Within r2SCAN+rVV10, K₂CeUS₄ in P2/m is found to have a calculated band-gap energy of 0.0 eV.